Task: estimate the GGA-PBEsol result for orthorhombic MnFePd3Ni3 (space group Pmmm) (uniaxial strain ε = +2.4% along [010]).
Answer: density of states within about 0.2 eV of the Fermi level 0.687 states/eV per atom, spin polarisation near the Fermi level -39.61 %, largest spin moment on one atom 3.665 μB, energy relative to the unstrained cell 3.786 meV/atom and uniaxial stress, positive in tension 4.083 GPa

Task: estimate the r2SCAN meta-GGA result for orthorhombic Hf3Zr2N5 (space group Immm) (+2% (100) biaxial strain, out-of-plane dimension fixed).
Answer: density of states within about 0.2 eV of the Fermi level 0.307 states/eV per atom, energy relative to the unstrained cell 17.69 meV/atom and mean in-plane stress, positive in tension 11.96 GPa

Q: What does GGA-PBEsol give for cubic Fe3GaC (space group Pm-3m)?
A: The density of states within about 0.2 eV of the Fermi level is 0.871 states/eV per atom, the spin polarisation near the Fermi level is -57.75 % and the largest spin moment on one atom is 1.111 μB.

Task: estimate the WC result for trigonal Nb2CO (space group P3m1).
Answer: density of states within about 0.2 eV of the Fermi level 0.293 states/eV per atom and mean Fermi velocity 2.765 10⁵ m/s

Task: estimate the DFT-LDA result for orthorhombic CuO2 (space group Cmcm) (at 10 gigapascals).
Answer: density of states within about 0.2 eV of the Fermi level 0.786 states/eV per atom

Q: What does GGA-PBE give for rhombohedral PbGeAs2 (space group R3m) (at the lattice parameters of PbSiAs2)?
A: The density of states within about 0.2 eV of the Fermi level is 0.445 states/eV per atom and the mean Fermi velocity is 6.985 10⁵ m/s.

Q: What does RPBE give for PtPd2Ni3Si3 (space group Amm2)?
A: The density of states within about 0.2 eV of the Fermi level is 0.253 states/eV per atom.

Q: What does PBEsol+SOC give for AuCu3-type LuGa3?
A: The density of states within about 0.2 eV of the Fermi level is 0.398 states/eV per atom.

Task: estimate the r2SCAN meta-GGA result for tetragonal Ba2InVO6 (space group P4/mmm).
Answer: density of states within about 0.2 eV of the Fermi level 0.078 states/eV per atom

Task: estimate the GGA-PBE result for tetragonal Hf2N (space group P4_2/mnm) (biaxially strained by -1.2% in the (110) plane).
Answer: density of states within about 0.2 eV of the Fermi level 0.407 states/eV per atom

Task: estimate the DFT-LDA result for tetragonal HfZr4N5 (space group I4/m) (uniaxial strain ε = -0.5% along [001]).
Answer: density of states within about 0.2 eV of the Fermi level 0.306 states/eV per atom, energy relative to the unstrained cell 0.581 meV/atom and uniaxial stress, positive in tension -3.193 GPa

Q: What does GGA-PBE give for PtAu (space group R-3m) (+0.8% biaxial strain in the (0001) plane)?
A: The density of states within about 0.2 eV of the Fermi level is 0.611 states/eV per atom and the mean Fermi velocity is 6.096 10⁵ m/s.